First-principles data

crystal, symmetry, case, theory, result
TaW2MoS8, P3m1, -, PBE+D3(BJ), ΔH_f -1.0 eV/atom
Ge3Si3N8, #5, +2.4% biaxial strain in the (010) plane, SevenNet-l3i5 (machine-learned potential), total energy per atom referenced to zero strain 11.51 meV atom⁻¹; half-trace of the in-plane stress tensor (compression negative) 7.234 GPa